Calculated properties

amorphous InGaZnO4 generated with a cooling rate of 3 K/ps, O vacancy holding one H (charge 0; as H on metal; the missing O was bonded to 1 In and 2 Ga; nearest metals Ga at 1.8 Å, Ga at 2.2 Å, In at 2.4 Å, In at 3.2 Å and In at 3.7 Å) by HSE06 on r²SCAN geometries (remark: not checked against measurements; a learned potential made the glass; it may ionize in a larger cell; this form is never the stable one in HSE06) -> second-moment width √M_2 of the full In, Ga and H ESR hyperfine envelope 168.7 mT, RMS field spread σ_B of the whole In, Ga and H EPR hyperfine pattern about its center of gravity (largest single-nucleus contribution excluded) 27.3 mT, spin participation ratio (as a fraction of a cell of about 170 atoms) 0.022
non-crystalline In-Ga oxide of metal composition In:Ga = 1:2, O vacancy holding one H (charge 0; as H on metal; the missing O was bonded to 1 In and 2 Ga; nearest metals Ga at 1.7 Å, In at 2.1 Å, Ga at 2.4 Å, In at 3.0 Å and Ga at 3.6 Å) by r²SCAN (remark: not checked against measurements; a learned potential made the glass; it may ionize in a larger cell; this form is never the stable one in HSE06) -> second-moment width √M_2 of the full In, Ga and H ESR hyperfine envelope 605.9 mT, RMS field spread σ_B of the whole In, Ga and H EPR hyperfine pattern about its center of gravity (largest single-nucleus contribution excluded) 75.1 mT, spin participation ratio (as a fraction of a cell of about 180 atoms) 0.033
amorphous In2O3, O vacancy with one H 3.3 Å away (charge 0; as H on metal; the missing O was bonded to 3 In; the metals nearest to the vacant site are In at 1.6 Å, In at 2.1 Å, In at 2.4 Å, In at 3.1 Å and In at 3.8 Å) by HSE06 on r²SCAN geometries (remark: not checked against measurements; a learned potential made the glass; this form is never the stable one in HSE06) -> second-moment width √M_2 of the full In, Ga and H ESR hyperfine envelope 224.5 mT, RMS field spread σ_B of the whole In, Ga and H EPR hyperfine pattern about its center of gravity (largest single-nucleus contribution excluded) 140.2 mT, spin participation ratio (as a fraction of a cell of about 180 atoms) 0.054
a-InGaZnO (In:Ga:Zn = 4:2:3), O vacancy holding one H (charge 0; with one electron trapped on metals) by LAK on r²SCAN geometries (remark: not checked against measurements; a learned potential made the glass; such forms are almost never the stable ones; most sites may ionize in a larger cell; some sites have a separate and much higher structure than the next lower charge's) -> rms width of the whole ESR spectrum from In, Ga and H hyperfine splittings (mean of 12 sites) 312.5 mT, rms width of the whole ESR spectrum from In, Ga and H hyperfine splittings (smallest of 12 sites) 31.6 mT, largest overall EPR linewidth (standard deviation) from In, Ga and H hyperfine interactions across 12 sites 722.1 mT, spread in overall ESR rms width from combined In, Ga and H hfs (1σ over 12 sites) 215.6 mT